Crystal  Space group  Functional  Result
CaGa2Pd2Y  P-3m1, trigonal  r2SCAN meta-GGA  nearest neighbours (Pd–Ga) 2.55 Å; nearest neighbours (Y–Pd) 3.04 Å; nearest neighbours (Ca–Ga) 3.21 Å
Br5PrSm  P21/m, monoclinic  r2SCAN+rVV10  nearest neighbours (Sm–Br) 2.92 Å; nearest neighbours (Pr–Br) 3.01 Å
Zr4InN  P2/m  r2SCAN meta-GGA  nearest neighbours (Zr–N) 2.20 Å; nearest neighbours (Zr–In) 3.05 Å
CoFeTi4  P4/mmm, tetragonal  r2SCAN meta-GGA  nearest neighbours (Ti–Fe) 2.57 Å; nearest neighbours (Ti–Co) 2.59 Å
Al3CoNiPtZr3  P-6, hexagonal  r2SCAN meta-GGA  nearest neighbours (Ni–Al) 2.44 Å; nearest neighbours (Zr–Co) 2.66 Å; nearest neighbours (Pt–Al) 2.70 Å
Sr3USc2As6  C2/m  r2SCAN+rVV10  nearest neighbours (U–As) 2.76 Å; nearest neighbours (Sc–As) 2.80 Å; nearest neighbours (Sr–As) 3.11 Å
Al2BaSi2  Cmcm, orthorhombic  r2SCAN meta-GGA  nearest neighbours (Si–Si) 2.40 Å; nearest neighbours (Al–Si) 2.54 Å; nearest neighbours (Ba–Si) 3.31 Å
KAgCuCl5  C2/c  r2SCAN+U+rVV10  nearest neighbours (Cu–Cl) 2.22 Å; nearest neighbours (Ag–Cl) 2.44 Å; nearest neighbours (K–Cl) 3.17 Å